First-principles data

Formula & Space group & Theory & Result \\
\hline
NaSc(HPO4)2 & No. 9 & r2SCAN & linear pressure coefficient of E$_g$ 51.2 meV/GPa; computed bandgap volume deformation potential α$_V$ -2.87 eV; computed direct band gap deformation potential ∂E$_g$,dir/∂ln V -3.08 eV; inverse volume compressibility 56.0 GPa \\
ZnAl$_2$GeN$_4$ & I-42m, no. 121 & r2SCAN & linear pressure coefficient of E$_g$ 36.6 meV/GPa; computed bandgap volume deformation potential α$_V$ -7.33 eV; computed direct band gap deformation potential ∂E$_g$,dir/∂ln V -7.33 eV; inverse volume compressibility 200 GPa \\
Sr$_3$TiMo$_2$O$_9$ & C2, no. 5 & r²SCAN+U & linear pressure coefficient of E$_g$ -10.0 meV/GPa; computed bandgap volume deformation potential α$_V$ 1.81 eV; computed direct band gap deformation potential ∂E$_g$,dir/∂ln V 1.42 eV; log-log slope of magnetic moment versus volume 0.48; inverse volume compressibility 180 GPa \\
NiTiO$_3$ & P1, no. 1 & r²SCAN+U & linear pressure coefficient of E$_g$ -12.1 meV/GPa; computed bandgap volume deformation potential α$_V$ 2.40 eV; computed direct band gap deformation potential ∂E$_g$,dir/∂ln V 1.93 eV; log-log slope of magnetic moment versus volume 0.03; inverse volume compressibility 199 GPa \\
BaSr$_2$MnO$_5$ & I4/mcm, no. 140 & r²SCAN+U & linear pressure coefficient of E$_g$ -4.5 meV/GPa; computed bandgap volume deformation potential α$_V$ 0.41 eV; computed direct band gap deformation potential ∂E$_g$,dir/∂ln V 0.42 eV; log-log slope of magnetic moment versus volume 0.18; inverse volume compressibility 89.3 GPa \\
Ba$_4$CaZr$_5$O$_{15}$ & P4/mmm, no. 123 & r2SCAN & linear pressure coefficient of E$_g$ 12.4 meV/GPa; computed bandgap volume deformation potential α$_V$ -2.03 eV; inverse volume compressibility 164 GPa \\
BaLaAgS$_3$ & C2/m, no. 12 & r²SCAN+rVV10 & linear pressure coefficient of E$_g$ -50.6 meV/GPa; computed bandgap volume deformation potential α$_V$ 2.85 eV; computed direct band gap deformation potential ∂E$_g$,dir/∂ln V 2.81 eV; inverse volume compressibility 56.2 GPa \\
HgInPSe & R3m, no. 160 & r²SCAN+rVV10 & linear pressure coefficient of E$_g$ 39.8 meV/GPa; computed bandgap volume deformation potential α$_V$ -2.45 eV; computed direct band gap deformation potential ∂E$_g$,dir/∂ln V -2.45 eV; inverse volume compressibility 61.5 GPa \\
RbSr(CO3)F & P-6m2 & r2SCAN & linear pressure coefficient of E$_g$ 58.6 meV/GPa; computed bandgap volume deformation potential α$_V$ -2.91 eV; computed direct band gap deformation potential ∂E$_g$,dir/∂ln V -2.91 eV; inverse volume compressibility 49.5 GPa \\
Sr$_2$FeF$_6$ & P2$_1$/c, no. 14 & r²SCAN+U & linear pressure coefficient of E$_g$ -3.4 meV/GPa; computed bandgap volume deformation potential α$_V$ 0.13 eV; computed direct band gap deformation potential ∂E$_g$,dir/∂ln V 0.14 eV; log-log slope of magnetic moment versus volume -0.02; inverse volume compressibility 39.1 GPa \\
Ba$_2$YAg$_5$S$_6$ & C2/m, no. 12 & r2SCAN & linear pressure coefficient of E$_g$ -38.1 meV/GPa; computed bandgap volume deformation potential α$_V$ 2.16 eV; inverse volume compressibility 56.7 GPa \\
NaPb$_2$IO$_6$ & P2$_1$/c, no. 14 & r2SCAN & linear pressure coefficient of E$_g$ 24.2 meV/GPa; computed bandgap volume deformation potential α$_V$ -1.54 eV; computed direct band gap deformation potential ∂E$_g$,dir/∂ln V -0.85 eV; inverse volume compressibility 63.6 GPa \\